r²SCAN predicts that Mg3Ag7Ga2 (space group I4/mmm) has a distance between the nearest magnesium and silver atoms of 2.80 Å, a distance between the nearest silver and gallium atoms of 2.81 Å and a smallest silver–silver separation d_min of 2.87 Å.
r²SCAN predicts that orthorhombic Sr2Ag3Al5 intermetallic (space group Ibam) has a distance between the nearest silver and aluminum atoms of 2.65 Å and a distance between the nearest strontium and silver atoms of 3.36 Å.
r2SCAN+rVV10 predicts that orthorhombic iodine heptafluoride (space group Aea2) has a distance between the nearest iodine and fluorine atoms of 1.82 Å.
r2SCAN+rVV10 gives monoclinic Rb2Ag2SnCl6 (rubidium silver tin chloride) (space group C2/m) a distance between the nearest silver and chlorine atoms of 2.44 Å, a distance between the nearest tin and chlorine atoms of 2.80 Å and a distance between the nearest rubidium and chlorine atoms of 3.26 Å.
r²SCAN predicts that cubic ScIn7 intermetallic (space group Fm-3m) has a smallest indium–indium separation d_min of 3.27 Å and a distance between the nearest scandium and indium atoms of 3.27 Å.
r²SCAN predicts that orthorhombic Nb3P2 (niobium phosphide) (space group Pnma) has a distance between the nearest niobium and phosphorus atoms of 2.48 Å.
r2SCAN+U predicts that triclinic CuRb4Si2O7 (space group P-1) has a distance between the nearest silicon and oxygen atoms of 1.60 Å, a distance between the nearest copper and oxygen atoms of 1.96 Å and a distance between the nearest rubidium and oxygen atoms of 2.79 Å.
r2SCAN+U gives monoclinic Sr2Pb2Cu3CmO8 (space group P2/m) a distance between the nearest copper and oxygen atoms of 1.87 Å, a distance between the nearest lead and oxygen atoms of 2.15 Å, a nearest-neighbour distance d(Cm–O) of 2.46 Å and a distance between the nearest strontium and oxygen atoms of 2.60 Å.
r²SCAN predicts that monoclinic Na2Sc2NpS6 (sodium scandium neptunium sulfide) (space group C2/m) has a distance between the nearest scandium and sulfur atoms of 2.59 Å, a distance between the nearest neptunium and sulfur atoms of 2.68 Å and a distance between the nearest sodium and sulfur atoms of 2.86 Å.
r2SCAN+rVV10 gives monoclinic YGdC2I2 (space group Cm) a smallest carbon–carbon separation d_min of 1.32 Å, a distance between the nearest yttrium and carbon atoms of 2.34 Å, a distance between the nearest gadolinium and carbon atoms of 2.37 Å, a distance between the nearest yttrium and iodine atoms of 3.09 Å and a distance between the nearest gadolinium and iodine atoms of 3.11 Å.
r2SCAN+U gives monoclinic AgZnNiF6 (silver zinc nickel fluoride) (space group C2/c) a distance between the nearest zinc and fluorine atoms of 1.95 Å, a distance between the nearest nickel and fluorine atoms of 1.97 Å and a distance between the nearest silver and fluorine atoms of 2.13 Å.
r2SCAN+rVV10 gives monoclinic Ra2P7I (space group P2_1/m) a smallest phosphorus–phosphorus separation d_min of 2.15 Å, a distance between the nearest radium and phosphorus atoms of 3.42 Å and a distance between the nearest radium and iodine atoms of 3.57 Å.
r²SCAN gives triclinic Li6TcO6 (lithium technetium oxide) (space group P-1) a distance between the nearest technetium and oxygen atoms of 1.87 Å and a distance between the nearest lithium and oxygen atoms of 1.89 Å.
r²SCAN predicts that monoclinic Rb3PbF7 (rubidium lead fluoride) (space group Cm) has a distance between the nearest lead and fluorine atoms of 2.11 Å and a distance between the nearest rubidium and fluorine atoms of 2.69 Å.
r²SCAN predicts that BaMg9Ag3 (space group C2/m) has a smallest silver–silver separation d_min of 2.83 Å, a distance between the nearest magnesium and silver atoms of 2.83 Å and a distance between the nearest barium and magnesium atoms of 3.62 Å.
r2SCAN+rVV10 gives orthorhombic Ag2BaSiTe4 (space group I222) a distance between the nearest silicon and tellurium atoms of 2.52 Å, a distance between the nearest silver and tellurium atoms of 2.74 Å and a distance between the nearest barium and tellurium atoms of 3.59 Å.